Computed values

1. reconstructed OH-terminated amorphous InGaZnO$_4$ surface with 0.9 HCl/nm² added, recoil ejection of Cl from the surface, single trajectory, topmost Cl bonded to 1 surface In atom and given 4.817 eV of kinetic energy along the outward normal, 1.16 nm² supercell, T = 0 K: r2SCAN molecular dynamics (remark: a learned potential made the glass) sphere-integrated magnetic moment on the Cl after 10.3 fs 0.00 μ_B, sphere-integrated magnetic moment on the Cl after 22.3 fs 0.00 μ_B, sphere-integrated magnetic moment on the Cl after 34.3 fs 0.00 μ_B, sphere-integrated magnetic moment on the Cl after 47.8 fs 0.00 μ_B, sphere-integrated magnetic moment on the Cl after 62.8 fs 0.00 μ_B
2. amorphous In-Zn oxide (In:Zn = 2:1), O atom (bonded to 3 In and 1 Zn; 3.02 Å from the defect) at interstitial H (charge -1; as a hydroxyl; nearest metals Zn at 2.5 Å, Zn at 2.6 Å, Zn at 2.6 Å, In at 2.7 Å and In at 2.8 Å): LAK on r2SCAN geometries (remark: such values missed their lab check; a learned potential made the glass; it may ionize in a larger cell; metals trap two of the electrons, and in HSE06 such forms are almost never as stable as charge +1) ¹⁷O quadrupolar coupling constant C_Q 2.57 MHz
3. reaction WH2Cp2* + H* → WH2(Cp)* + CpH* on W(110): harmonic transition-state theory on RPBE//rev-vdW-DF2 (remark: an adsorbate's ring lies on the surface, and has nearly left its metal; the saddle is only one stage's, and another may be higher; the barrier may be far too high, as the path may not begin at the reactant's lowest pose; DFT didn't follow the whole path) log₁₀(k$_1$/s⁻¹), forward step, per site with θ = 1 for each adsorbed reactant, T = 200 °C -1.1, log₁₀(k$_1$/s⁻¹), forward step, per site with θ = 1 for each adsorbed reactant, T = 300 °C 1.4, log₁₀(k$_1$/s⁻¹), forward step, per site with θ = 1 for each adsorbed reactant, T = 400 °C 3.1
4. the reaction HfCpCl* → HfCl* + (Cp)* on Si-terminated HfSi(210) (axes b < c < a): r2SCAN+rVV10//rev-vdW-DF2 (remark: this method puts whole depositions too far uphill) ΔE of reaction with adsorbates at infinite separation 1.76 eV
5. bare (10$\bar{1}$0)-oriented ruthenium surface, ordered monolayer of the phosphonic acid C4H11O3P (R-PO(OH)2 → RPO3H* + ½ H2, R = butyl), 4.36 molecules per square nanometre, with 1 in the computational cell: BEEF-vdW on rev-vdW-DF2 geometries (remark: this kind of calculation missed its lab check; such changes were mostly too negative) ΔWF upon coating -1.36 eV
6. α-cristobalite SiO$_2$(101) with 4.9 × 10¹⁴ NH$_2$ cm⁻², etch step (*O)2SiF2 + HCl(g) → (*O)SiClF2 + *OH (HCl breaking the Si-O back bond; once the site has reacted with 1 HF), 1.63 nm² slab model: r2SCAN+rVV10 (remark: this method missed its lab check on barriers; the surface is metastable, as it has a lower form) E(TS) − E(separated reactants) 0.92 eV, ΔE‡_rev (from an intermediate) 0.64 eV
7. a-Zn$_2$SiO$_4$, reaction Si-O + CH3OH → Si-OCH3 + H-O of one molecule with one Si-O bond, at one typical 1.62 Å bond of the attacked SiO4 unit, leaving O shared by 1 Si and 2 Zn, its other bonds at 120° and 141° to this one: r2SCAN+rVV10 (remark: a learned potential made the glass; other bonds change too) zero-point correction ΔE$_{ZPE}$ for the intact molecule adjacent to the bond before reaction (vs. isolated molecule and pristine glass) 0.13 eV, ZPE correction to the reaction energy (from the gas-phase molecule and pristine glass) 0.15 eV
8. Ta_Ti-doped TiO$_2$ anatase (I41/amd) at 3.12% Ti-site occupancy (9.1×10^20 cm^-3), periodic impurity array (q = 0), undoped r2SCAN latt. params., site sym. -42m: r2SCAN meta-GGA (remark: not checked against measurements) mean radius R$_1$ of the first coordination shell of Ta 1.970 Å, shortest nearest-neighbour bond length at the tantalum atom 1.950 Å, longest Ta nearest-neighbor bond length 2.011 Å, shift of Ta away from its nominal lattice site 0.00 Å, mean radius R$_1$ of the replaced atom's first coordination shell in the dopant-free host 1.951 Å
9. fluorinated monoclinic HfO2(001), with 7.6 bridging F per nm², C atom (bonded to 3 H and C) of intact adsorbed EtSH, coverage 0.95 per nm²: r2SCAN+rVV10 (remark: one of several forms of this termination; the surface is metastable, as it has a lower form) C–H bond length 1.09 Å, bonded C–C distance 1.52 Å, height along the surface normal, measured from the adsorbate-free slab's topmost heavy atom 2.9 Å
10. amorphous indium gallium zinc oxide with an atomic ratio of In:Ga:Zn = 1:4:1, O atom (bonded to 1 In and 2 Ga; to 1 In, 1 Ga and 1 Zn without the defect; 1.41 Å from the defect) at interstitial H (charge -1; as a hydroxyl; nearest metals Ga at 2.3 Å, Ga at 2.5 Å, Ga at 2.5 Å, Ga at 2.9 Å and In at 3.3 Å): LAK on r2SCAN geometries (remark: such values missed their lab check; a learned potential made the glass; metals trap two of the electrons, and in HSE06 such forms are almost never as stable as charge +1; includes a lasting rearrangement of the glass) ¹⁷O quadrupolar coupling constant C_Q -2.92 MHz
11. zinc-blende gallium antimonide [F$\bar{4}$3m, No. 216], $\mathrm{Te_{Sb}}$ defect, lowest formation energy configuration for each q: HSE06 hybrid DFT (remark: not checked against measurements) relaxation volume ΔV$_{rel}$ of the +1 charge state, Fermi energy at the valence band edge 6.1 Å³, V$_{rel}$ (q = +1, E$_F$ = CBM) 30.6 Å³, dΔE_f/dε for (001) in-plane biaxial strain (positive in tension), q = +1, ε$_F$ = 0 at the VBM -24 meV/%, strain sensitivity of the charged-state formation energy at the VBM, q = +1, uniaxial tensile stress along [110], signed per unit tensile strain -11 meV/%
12. amorphous InGaO_x (In/Ga = 1/5), Ga atom (bonded to 4 O at 1.81 to 1.90 Å) (the higher in coupling of 2 such), sample 3, generated by quenching, no defect introduced: r2SCAN with semicore states (remark: such values missed their lab check; a learned potential made the glass; the sign means little, as η is near 1) nuclear quadrupole coupling constant C_Q of ⁷¹Ga -18.7 MHz
13. h-BN [P63/mmc], B on N's site next to Mg on B's site, at the measured lattice, charge +2, spin 1/2, about Cs symmetry, nucleus: B with 3 N at 1.43 to 1.54 Å, 2.45 Å from the atom with the most spin: HSE06 hybrid DFT (remark: in a test radical the isotropic part was over 25% off the all-electron value) A(¹¹B) principal value (smallest in magnitude) 5.90 MHz, principal ¹¹B hyperfine coupling constant with the second-largest absolute value 8.45 MHz, boron-11 HFC principal value (largest in magnitude) 10.5 MHz, core contribution to A$_{iso}$(¹¹B) -1.06 MHz
14. amorphous indium gallium zinc oxide with an atomic ratio of In:Ga:Zn = 3:1:1, In atom (bonded to 6 O; 3.51 Å from the defect) at an O vacancy holding one H (charge +1; as H on metal; the missing O was bonded to 3 In and 1 Zn; nearest metals In at 2.1 Å, In at 2.2 Å, Zn at 2.2 Å, In at 2.4 Å and Ga at 2.9 Å): HSE06 on r2SCAN geometries (remark: such values missed their lab check, which had only other elements; a learned potential made the glass) ¹¹⁵In quadrupolar coupling constant C_Q -201 MHz
15. V_O in a-In-Sc-O (In:Sc = 5:1), mean across sites: HSE06 (relaxed in HSE06) (remark: a learned potential made the glass; not checked against measurements; the RPA puts such levels lower in energy; leaves out sites that trap nothing; at some sites another trap is over 1 eV lower) charge-state transition level (2+/0) under the CBM -0.38 eV, E$_C$ − ε(+2/0) after any downhill hop in each charge state -0.54 eV, E$_C$ − ε(+2/0), both charge states at one site -0.09 eV
16. reaction 1/2 [Cu(iPr-amd)]2(g) + 1/4 [Al(CH3)3]2(g) → Cu(s) + 1/2 Al(iPr-amd)(CH3)2(g) + 1/2 CH3CH(CH3)NC(CH3)NC(CH3)CH3(g) + 1/2 CH4(g), iPr-amd: N,N'-diisopropylacetamidinate: ωB97M(2) with measured sublimation enthalpies (remark: the same calculation in ωB97M-V missed its lab check) enthalpy change of the reaction at 298 K -0.50 eV
17. amorphous InZnO_x (In/Zn = 1/3), Zn atom (neighbours O at 1.99, 2.03, 2.03 and 2.06 Å; nearest metal Zn at 2.78 Å; 2.34 Å from the defect) at interstitial H (charge +1; as a hydroxyl; nearest metals Zn at 2.3 Å, Zn at 2.4 Å, Zn at 2.5 Å, Zn at 2.8 Å and In at 3.3 Å): HSE06 on r2SCAN geometries (remark: such values missed their lab check; a learned potential made the glass; includes a lasting rearrangement of the glass) ⁶⁷Zn quadrupolar coupling constant C_Q -11.2 MHz, EFG asymmetry parameter η 0.74
18. diamond cubic silicon, $\mathrm{Ni_{i}}$-$\mathrm{B_{Si}}$, 0 charge state, S = 1/2, symmetry close to Cs: r2SCAN on HSE06 geometries (remark: another electronic state than HSE06's) spin population summed over all B atoms 0.01 electrons, spin population summed over all Ni atoms 0.19 electrons, spin population summed over all Si atoms 0.81 electrons
19. a-La$_2$Si$_2$O$_7$, reaction La-O + CH3OH → La-OCH3 + H-O of one molecule with one La-O bond, local geometry of one site picked for low-energy transition and final states: 2.16 Å bond from the attacked La (6 O ligands) to the leaving O (bound to 3 La, angles to the bond 127° and 138°): r2SCAN+rVV10 (remark: a learned potential made the glass; other bonds change too; the attacked bond doesn't fully break) ZPE correction to the TS energy (relative to the gas-phase molecule and the empty glass) -0.04 eV, ZPE correction to the reaction energy (from the gas-phase molecule and pristine glass) 0.06 eV
20. CH3CH(CH3)NCC on the mixed cobalt/silicon-terminated CoSi2 (110) surface: rev-vdW-DF2 net Bader charge of the adsorbate -2.58 e, work function change upon adsorption at one adsorbate per 1.21 nm² -0.47 eV, highest harmonic wavenumber of the adsorbate 3021 1/cm
21. gaseous AsH(SiH3), name: hydrido(silyl)arsenic: binary-encounter-Bethe (BEB) theory on Hartree-Fock orbitals with an ωB97M-V threshold (remark: this method missed its lab check) maximum total electron ionization cross section σ$_{max}$ 9.06 Å²
22. (001) face of bare monoclinic ZrO$_2$, ordered monolayer of the carboxylic acid C7H6O2 (R-COOH → RCOO* + H*, R = phenyl, H* on a surface anion), 2.48 molecules per square nanometre, with 2 in the computational cell: rev-vdW-DF2 (remark: this kind of calculation missed its lab check; such changes were mostly too negative; the surface may rebuild to a lower form; includes a rearrangement of the surface) work function change upon coating (vacuum level shift, no band bending) -1.81 eV
23. fluorinated anatase TiO2(101), with 5.2 terminal F and 5.2 bridging F per nm², after replacing 5.2 O per nm² by 2 F each, 1.16 nm² cell: HSE06//r2SCAN+rVV10 (remark: a rebuilt layer, which a real surface needn't reach) valence band edge of the top half of the slab, referenced to the vacuum level -10.39 eV, lowest unoccupied state in the upper half of the slab, referenced to the vacuum level -6.40 eV
24. amorphous In-Ga-Zn oxide (In:Ga:Zn = 4:1:1), Ga atom (bonded to 4 O; 2.35 Å from the defect) at an O vacancy holding two H (charge 0; as two H on metals; the missing O was bonded to 4 In; nearest metals In at 2.1 Å, In at 2.2 Å, In at 2.3 Å, In at 2.4 Å and Ga at 3.2 Å): r2SCAN meta-GGA (remark: not checked against measurements; a learned potential made the glass; with the core hole its sign may differ) initial-state chemical shift of the Ga 1s binding energy from its mean in the defect-free film -0.12 eV, Ga 1s binding energy shift in the initial-state approximation, relative to the same atom without the defect 0.01 eV